Computed values

According to DFT-r2SCAN, Ga2 Rh4 Sc3 [No. 164] has a permittivity at 633 nm (ε1) of 0.48 and a permittivity at 633 nm (ε2) of 23.

According to DFT-r2SCAN, N5 Sc4 Zr1 [No. 71] has a plasma frequency of 4.23 eV, a rms Fermi velocity of 7.54 ×10⁵ m/s, a resistivity times mean free path of 21.3 ×10⁻¹⁶ Ω m², a lowest plasma frequency of 3.64 eV, a highest plasma frequency of 4.57 eV and a resistivity times mean free path along best axis of 18.5 ×10⁻¹⁶ Ω m².